Calculated properties

## hydroxylated α-cristobalite SiO₂(101) (single silanols, 4.9 OH/nm²), N atom (in a molecule with no bond to the surface; bonded to H and 2 C; accepting an H bond from O, donating an H bond to O) of intact adsorbed HNEtMe, coverage 0.61 per nm²
r2SCAN ΔSCF on r2SCAN+rVV10 geometries results
remark: not checked against measurements; at best metastable, as a reacted form is lower
core-level N 1s binding-energy shift (relative to N bonded to H and 2 C in gaseous HNEtMe): 0.79 eV
initial-state part of the N 1s shift (relative to N bonded to H and 2 C in gaseous HNEtMe): 1.73 eV
final-state (screening) part of the N 1s shift (relative to N bonded to H and 2 C in gaseous HNEtMe): -0.94 eV

## Ge(100)-(2×1), with one OH and one H on each dimer, and every OH on the same side of the row, N atom (in C8H25HfN4; bonded to H, 2 C and Hf) of reacted Hf(NMe2)4 (turned into C8H26HfN4O (with H2O from the slab, on Ge and O)), coverage 0.78 per nm²
r2SCAN ΔSCF on r2SCAN+rVV10 geometries results
remark: not checked against measurements; other products may be lower
N 1s core-electron binding energy shift (ΔCEBE) relative to N coordinated by 2 C and one Hf in the free TDMAH molecule: 1.64 eV
initial-state contribution to ΔCEBE(N 1s) w.r.t. N bonded to 2 C and Hf in an isolated Hf(NMe2)4 molecule: 2.17 eV
screening component of ΔEB(N 1s) vs. N bound to 2 C and Hf in TDMAH vapor: -0.53 eV

## bare α-Al₂O₃ (0001) substrate, N atom (bonded to H, and to O and Al of the surface; donating an H bond to O) of intact adsorbed NH, coverage 0.73 per nm²
HSE06 ΔSCF on r2SCAN+rVV10 geometries results
remark: not checked against measurements; less sure, as electrons probably drifted into a level that the hole pulls down
EB(N 1s) − EB(N 1s of N bonded to 3 H in gas-phase NH₃): -1.66 eV

## AlN(101̄0) with one NH₂ on each surface Al atom and one H on each surface N atom, N atom (in C3H10AlN2O; bonded to H, N and Al; accepting an H bond from N) of the adsorbed product of the step N-AlMe(OiPr)* + N2H4 → N-Al(OiPr)(NHNH2)* + CH4 (earlier: AlMe2(OiPr) monomer binds at N-H and loses Me as CH4), coverage 1.08 per nm²
r2SCAN ΔSCF on r2SCAN+rVV10 geometries results
remark: not checked against measurements; the product may have lower forms
N 1s XPS chemical shift referenced to the N atom bonded to N and 2 H in the free N₂H₄ molecule: -3.20 eV
initial-state N 1s CLS vs. N with 2 H and one N as nearest neighbors in N₂H₄ vapor: -0.98 eV
ΔBE_final-state(N 1s) vs. N bonded to 2 H and N in N₂H₄(g): -2.22 eV

## beta-Si₃N₄ (0001) (clean surface), N atom (bonded to 2 C and Ta, and to Si of the surface; N-C 1.49 to 1.50 Å, N-Ta 2.25 Å, N-surface Si 1.87 Å) of intact adsorbed Ta(NMe2)5, coverage 0.67 per nm²
HSE06 ΔSCF on r2SCAN+rVV10 geometries results
remark: not checked against measurements; the surface is metastable, as it has a lower form; at best metastable, as a reacted form is lower
core-level N 1s binding-energy shift relative to N bonded to 2 C and Ta in gaseous Ta(NMe2)5, a mean over 5 such atoms: 2.51 eV

## clean monoclinic HfO₂(1̄11) surface, N atom (bonded to 2 C and Ta, and to Hf of the surface; one of 2 alike) of intact adsorbed Ta(NMe2)5, coverage 0.76 per nm²
HSE06 ΔSCF on r2SCAN+rVV10 geometries results
remark: not checked against measurements; partly dissociated, with a bond stretched by over 18%
core-level N 1s binding-energy shift relative to N bonded to 2 C and Ta in gaseous Ta(NMe2)5, a mean over 5 such atoms: -0.03 eV

## adsorbate-free cubic-phase TaN(100) with structural distortion, N atom (bonded to 2 C and Zr, and to Ta of the surface; N-C 1.47 to 1.48 Å, N-Zr 2.18 Å, N-surface Ta 2.34 Å) of intact adsorbed Zr(NEtMe)4, coverage 0.65 per nm²
PBEsol ΔSCF on r2SCAN+rVV10 geometries results
remark: not checked against measurements; the thin slab distorts; the surface is metastable, as it has a lower form; the slab is probably too thin, so it may be 0.4 eV off; the hole is probably overscreened in this small cell
core-level N 1s binding-energy shift (relative to N bonded to 2 C and Zr in gaseous Zr(NEtMe)4, after adding the adsorbate-free surface's work function): 0.24 eV

## clean anatase TiO₂(101) surface, N atom (bonded to 3 F, and to Ti of the surface) of intact adsorbed NF3, coverage 0.86 per nm²
r2SCAN ΔSCF on r2SCAN+rVV10 geometries results
remark: not checked against measurements; at best metastable, as a reacted form is lower; less sure, as electrons probably drifted into a level that the hole pulls down
EB(N 1s) − EB(N 1s of N bonded to 3 F in gas-phase NF₃): -1.03 eV
N 1s core-level shift minus its initial-state part, relative to N bonded to 3 F in gas-phase NF₃: -2.02 eV

## hexagonal gallium nitride, cadmium-fluorine pair (Cd_Ga–F_N), charge +1, atom: N with 3 Ga at 1.89 to 1.92 Å and 1 Cd at 2.13 Å, 2.1 Å from the defect
HSE06 ΔSCF on r2SCAN geometries results
remark: such values missed their lab check
ΔEB(N 1s) relative to the perfect crystal: -0.20 eV

## bare NiSi(010), in the setting Pnma, whose b is the shortest axis, N atom (in C3H10NSi; bonded to H and Si, and to Si of the surface) of reacted SiMe3(NHSiMe3) (split into C3H9Si (on Si) and C3H10NSi (on Si)), coverage 0.44 per nm²
r2SCAN ΔSCF on r2SCAN+rVV10 geometries results
remark: not checked against measurements; the thin slab distorts; the surface is metastable, as it has a lower form; other products may be lower
core-level N 1s binding-energy shift (relative to N bonded to H and 2 Si in gaseous SiMe3(NHSiMe3), after adding the adsorbate-free surface's work function): -1.17 eV
initial-state part of the N 1s shift (relative to N bonded to H and 2 Si in gaseous SiMe3(NHSiMe3), after adding the adsorbate-free surface's work function): 1.24 eV
final-state (screening) part of the N 1s shift (relative to N bonded to H and 2 Si in gaseous SiMe3(NHSiMe3), after adding the adsorbate-free surface's work function): -2.41 eV

## pristine (001) facet of C54-type TiSi₂, N atom (in C6H18N3Ti; bonded to 2 C and Ti, and to Ti of the surface; one of 2 alike) of reacted TiCp(NMe2)3 (split into C6H18N3Ti (on Si and Ti) and C5H5 (on Ti)), coverage 0.64 per nm²
RPBE ΔSCF on r2SCAN+rVV10 geometries results
remark: not checked against measurements; the thin slab distorts; the surface is metastable, as it has a lower form; other products may be lower
core-level N 1s binding-energy shift (relative to N bonded to 2 C and Ti in gaseous TiCp(NMe2)3, after adding the adsorbate-free surface's work function): -0.73 eV

## HfZrO₄ (HZO) (Pc), nitrogen-tantalum pair (N_O–Ta_Hf), polar orthorhombic phase, Hf and Zr in alternate (001) planes, charge 0, on the O site with 2 Hf at 2.13 to 2.25 Å and 2 Zr at 2.13 to 2.26 Å, atom: N with 1 Ta at 1.97 Å, 2 Zr at 2.12 to 2.23 Å, 1 Hf at 2.25 Å and 2 O at 2.50 to 2.51 Å, part of the defect
r2SCAN ΔSCF results
remark: such values missed their lab check
N 1s XPS chemical shift vs. N on the O site (q = -1): 0.55 eV
initial-state component of the N 1s XPS chemical shift, referenced to nitrogen substituting for oxygen in the -1 charge state: 0.60 eV
final-state screening term in ΔEB(N 1s) relative to N_O(q = -1): -0.05 eV

## SiO₂/GaN(11̄00), N atom (bonded to 3 Ga at 1.85 Å; 0.0 Å from the defect's centre; 0.8 Å into the GaN from the interface) at an N dangling bond (backed by three Ga) (charge -1; 0.8 Å into the GaN from the interface) in a stack
HSE06 ΔSCF results
remark: atoms' shifts narrowly missed their lab check; one small model of the interface
EB(N 1s) − ⟨EB⟩(N 1s inside defect-free GaN): -1.88 eV

## fluorine-passivated Si(100)-2×1 surface with a single F on every dimer atom, N atom (in C6H18N3Sn; bonded to 2 C and Sn; one of 3 alike) of reacted Sn(NMe2)4 (split into C6H18FN3Sn (with F from the slab, with no bond to the surface) and C2H6N (on Si)), coverage 0.85 per nm²
HSE06 ΔSCF on r2SCAN+rVV10 geometries results
remark: not checked against measurements; other products may be lower
XPS chemical shift of N 1s relative to nitrogen bonded to 2 C and Sn in gaseous tetrakis(dimethylamino)tin: 0.65 eV

## clean W(110) surface, N atom (in C2H6N; bonded to 2 C, and to 2 W of the surface; one of 2 alike) of the adsorbed product of the step Ti(NMe2)3* → Ti(NMe2)2* + NMe2* (earlier: Ti(NMe2)4 dissociates at its bond to NMe2), coverage 0.88 per nm²
PBEsol ΔSCF on r2SCAN+rVV10 geometries results
remark: not checked against measurements; the product may have lower forms
N 1s binding energy shift with respect to N bound to 2 C and one Ti in gas-phase TDMAT (work function of the adsorbate-free surface added): 0.70 eV

## h-BN (P63/mmc), Mg on B's site next to a vacancy of N, at the measured lattice, charge -2, atom: N with 2 B at 1.38 Å and 1 Mg at 1.92 Å, 1.9 Å from the defect
HSE06 ΔSCF on r2SCAN geometries results
remark: such values missed their lab check
ΔEB(N 1s) relative to the perfect crystal: -4.09 eV

## Ir(111)-(2×2)-O (θ = 1/4, fcc sites), N atom (in C3H9AlN; bonded to 3 C and Al) of reacted AlH3(NMe3) (split into C3H11AlN (on Ir and O) and H (on Ir)), coverage 0.98 per nm²
RPBE ΔSCF on r2SCAN+rVV10 geometries results
remark: not checked against measurements; other products may be lower; the hole is probably overscreened in this small cell
core-level N 1s binding-energy shift (relative to N bonded to 3 C and Al in gaseous AlH3(NMe3), after adding the adsorbate-free surface's work function): 0.62 eV

## hydroxylated m-ZrO₂(001) at a bridging OH coverage of 7.5 nm⁻², N atom (in C6H16HfN2; bonded to 2 C and Hf, and to Zr of the surface) of the adsorbed product of the step O-H* + O-Hf(NEtMe)3* → (O)2Hf(NEtMe)2* + HNEtMe (earlier: Hf(NEtMe)4 binds at O-H and loses NEtMe as HNEtMe), coverage 0.93 per nm²
r2SCAN ΔSCF on r2SCAN+rVV10 geometries results
remark: not checked against measurements; the product may have lower forms
N 1s CLS (reference: N bound to 2 C and 1 Hf in gas-phase TEMAHf): -0.08 eV
initial-state N 1s binding energy shift with respect to N bound to 2 C and Hf in gaseous TEMAH: 0.84 eV
final-state contribution to the N 1s core-level shift relative to N bonded to 2 C and Hf in gas-phase Hf(NEtMe)4: -0.92 eV

## (111)Si/Si₃N₄ structure, N atom (bonded to 1 H at 1.01 Å and 2 Si at 1.68 to 1.72 Å; 3.2 Å from the defect's centre; 5.0 Å into the amorphous Si3N4 from the other interface) at an N vacancy (charge +1; 4.2 Å into the amorphous Si3N4 from the interface) in a stack
PBEsol ΔSCF on HSE06 geometries results
remark: atoms' shifts narrowly missed their lab check; one small model of the interface; atoms move off their sites
ΔEB(N 1s) referenced to the average line position inside the a-Si₃N₄ layer without the defect: 0.41 eV
initial-state contribution to the N 1s core-level shift relative to the mean line position inside defect-free amorphous Si₃N₄: 0.17 eV
final-state relaxation component of the nitrogen 1s photoemission shift from the average line inside the amorphous Si₃N₄ before the defect is introduced: 0.24 eV

## TiN(100) (clean surface), N atom (in C6H18N3Sn; bonded to 2 C and Sn, and to Ti of the surface; one of 3 alike) of the adsorbed product of the step Sn(NMe2)4 → Sn(NMe2)3* + NMe2*, coverage 0.86 per nm²
RPBE ΔSCF on r2SCAN+rVV10 geometries results
remark: not checked against measurements; the product may have lower forms; the hole is probably overscreened in this small cell
N 1s BE shift vs. N bonded to 2 C and Sn in Sn(NMe2)4(g) (WF of adsorbate-free surface added): -1.60 eV

## bare hexagonal La2O3(0001), N atom (bonded to 2 C and Hf, and to La of the surface; one of 3 alike) of intact adsorbed Hf(NMe2)4, coverage 0.83 per nm²
PBEsol ΔSCF on r2SCAN+rVV10 geometries results
remark: not checked against measurements; a little less sure, as it converged slowly
N 1s core-electron binding energy shift (ΔCEBE) relative to N coordinated by 2 C and one Hf in the free TDMAH molecule: -0.59 eV

## Mo(110)-(2×1) with 0.5 ML of O in threefold hollow sites, N atom (in C8H24N4Ta; bonded to 2 C and Ta, and to Mo of the surface) of reacted Ta(NMe2)5 (split into C8H24N4Ta (on Mo and O) and C2H6N (on Mo)), coverage 0.89 per nm²
PBEsol ΔSCF on r2SCAN+rVV10 geometries results
remark: not checked against measurements; other products may be lower
core-level N 1s binding-energy shift (relative to N bonded to 2 C and Ta in gaseous Ta(NMe2)5, a mean over 5 such atoms, after adding the adsorbate-free surface's work function): 0.95 eV

## clean Cu(111) surface, N atom (bonded to 2 C and Si) of intact adsorbed (di-sec-butylamino)silane, coverage 1.14 per nm²
r2SCAN ΔSCF on r2SCAN+rVV10 geometries results
remark: not checked against measurements
core-level N 1s binding-energy shift (relative to N bonded to 2 C and Si in gaseous SiH3(NsBu2), after adding the adsorbate-free surface's work function): -0.58 eV
initial-state part of the N 1s shift (relative to N bonded to 2 C and Si in gaseous SiH3(NsBu2), after adding the adsorbate-free surface's work function): 1.64 eV
final-state (screening) part of the N 1s shift (relative to N bonded to 2 C and Si in gaseous SiH3(NsBu2), after adding the adsorbate-free surface's work function): -2.22 eV

## Al₂O₃/GaN(0001), N atom (bonded to 3 Ga at 1.84 to 1.85 Å; 2.1 Å from the defect's centre; 6.2 Å into the GaN from the interface at the N face (000-1) of GaN) at a Ga vacancy (charge -3; 6.1 Å into the GaN from the interface at the Ga face (0001) of GaN) in a stack
HSE06 ΔSCF results
remark: atoms' shifts narrowly missed their lab check; one small model of the interface; the glass has partly ordered
EB(N 1s) − ⟨EB⟩(N 1s inside defect-free GaN): -2.61 eV